Simulation summary

Compound, Symmetry, Case, Theory, Remark, Result
TaRhSi, Pnma, "r²SCAN geometry, b < a < c setting", HSE06 + Boltzmann transport with a constant mean free path, the same calculation in r2SCAN missed its lab check; the mean Hall coefficient's sign depends on the scattering that is assumed, "295 K ordinary Hall coeff. (low field, B along a, − for electrons, + for holes) 9.30 ×10⁻¹⁰ m³/C; ordinary Hall effect (OHE) coefficient in a weak b-axis magnetic field at 295 K (negative for electrons) 18.1 ×10⁻¹⁰ m³/C; ordinary Hall resistivity per unit field ρH/B at 295 K for weak B along c (negative for electron-like conduction) -9.25 ×10⁻¹⁰ m³/C; ordinary ⟨RH⟩ (295 K, B → 0, orientation average) 6.05 ×10⁻¹⁰ m³/C"
BaSb2, P21/m, "r2SCAN structure, axes b < a < c", PBEsol + Boltzmann transport with a constant relaxation time, "the same calculation in r2SCAN missed its lab check on Hall coefficients for a constant mean free path; without dispersion, so weakly bound layers or chains may lie too far apart", "ordinary ⟨RH⟩ (295 K, B → 0, orientation average) -48.2 ×10⁻¹⁰ m³/C"
CaCdPb, P-62m, r2SCAN structure, r²SCAN + Boltzmann transport with a constant mean free path, this method missed its lab check; a component's sign depends on the scattering that is assumed, "295 K ordinary Hall coeff. (low field, B along a, − for electrons, + for holes) -21.1 ×10⁻¹⁰ m³/C; ordinary Hall resistivity per unit field ρH/B at 295 K for weak B along c (negative for electron-like conduction) -2.61 ×10⁻¹⁰ m³/C; ordinary ⟨RH⟩ (295 K, B → 0, orientation average) -14.9 ×10⁻¹⁰ m³/C"
Y3Rh2Si3, Cmcm, r2SCAN-optimized geometry with lattice parameters a < b < c, r²SCAN + Boltzmann transport with a constant relaxation time, this method missed its lab check on Hall coefficients for a constant mean free path; the mean Hall coefficient's sign depends on the scattering that is assumed, "295 K ordinary Hall coeff. (low field, B along a, − for electrons, + for holes) 1.50 ×10⁻¹⁰ m³/C; ordinary Hall effect (OHE) coefficient in a weak b-axis magnetic field at 295 K (negative for electrons) 0.882 ×10⁻¹⁰ m³/C; ordinary Hall resistivity per unit field ρH/B at 295 K for weak B along c (negative for electron-like conduction) 3.72 ×10⁻¹⁰ m³/C; ordinary ⟨RH⟩ (295 K, B → 0, orientation average) 2.03 ×10⁻¹⁰ m³/C"
BiPd2O4, P-1, r2SCAN-optimized geometry with lattice parameters a < b < c, r²SCAN + spin-orbit coupling + Boltzmann transport with a constant relaxation time, "the same calculation in r2SCAN missed its lab check on Hall coefficients for a constant mean free path; it has a gap, or nearly one, in some functional, so may be no metal; a component's sign depends on the scattering that is assumed; so anisotropic that a polycrystal's value can lie far from the mean", "ordinary ⟨RH⟩ (295 K, B → 0, orientation average) -27.1 ×10⁻¹⁰ m³/C"
Rh6Sn4B, P63/mmc, r2SCAN-relaxed structure, r²SCAN + Boltzmann transport with a constant mean free path, this method missed its lab check; a component's sign depends on the scattering that is assumed; so anisotropic that a polycrystal's value can lie far from the mean, "295 K ordinary Hall coeff. (low field, B along a, − for electrons, + for holes) 8.85 ×10⁻¹⁰ m³/C; ordinary Hall resistivity per unit field ρH/B at 295 K for weak B along c (negative for electron-like conduction) 1.10 ×10⁻¹⁰ m³/C; ordinary ⟨RH⟩ (295 K, B → 0, orientation average) 6.26 ×10⁻¹⁰ m³/C"
L12 Pt3Zn, Pm-3m, r2SCAN-relaxed structure, r²SCAN + spin-orbit coupling + Boltzmann transport with a constant relaxation time, the same calculation in r2SCAN missed its lab check on Hall coefficients for a constant mean free path, ordinary Hall coefficient R0 in the weak-field limit at 295 K (negative for electron-like carriers) 0.601 ×10⁻¹⁰ m³/C
Pt3Al, Pm-3m, r2SCAN structure, r²SCAN + spin-orbit coupling + Boltzmann transport with a constant relaxation time, the same calculation in r2SCAN missed its lab check on Hall coefficients for a constant mean free path; the lattice has imaginary phonons at 295 K in one or more functionals, ordinary Hall coefficient R0 in the weak-field limit at 295 K (negative for electron-like carriers) 0.891 ×10⁻¹⁰ m³/C
A15 Nb3Os, Pm-3n, r2SCAN structure, r²SCAN + Boltzmann transport with a constant mean free path, "this method missed its lab check; the bands' parts of the mean Hall coefficient nearly cancel, so unequal scattering could change even its sign", ordinary Hall coefficient R0 in the weak-field limit at 295 K (negative for electron-like carriers) 0.479 ×10⁻¹⁰ m³/C
Ni3CdN, Pm-3m, r2SCAN structure, LAK + Boltzmann transport with a constant relaxation time, the same calculation in r2SCAN missed its lab check on Hall coefficients for a constant mean free path; the mean Hall coefficient's sign depends on the scattering that is assumed, ordinary Hall coefficient R0 in the weak-field limit at 295 K (negative for electron-like carriers) -0.820 ×10⁻¹⁰ m³/C
LuNi2Ge2, I4/mmm, r2SCAN-relaxed structure, HSE06 + Boltzmann transport with a constant relaxation time, the same calculation in r2SCAN missed its lab check on Hall coefficients for a constant mean free path; the mean Hall coefficient's sign depends on the scattering that is assumed, "295 K ordinary Hall coeff. (low field, B along a, − for electrons, + for holes) 1.58 ×10⁻¹⁰ m³/C; ordinary Hall resistivity per unit field ρH/B at 295 K for weak B along c (negative for electron-like conduction) -0.905 ×10⁻¹⁰ m³/C; ordinary ⟨RH⟩ (295 K, B → 0, orientation average) 0.754 ×10⁻¹⁰ m³/C"
ScNi4Sn, F-43m, r2SCAN-relaxed structure, r²SCAN + Boltzmann transport with a constant relaxation time, this method missed its lab check on Hall coefficients for a constant mean free path, ordinary Hall coefficient R0 in the weak-field limit at 295 K (negative for electron-like carriers) 2.33 ×10⁻¹⁰ m³/C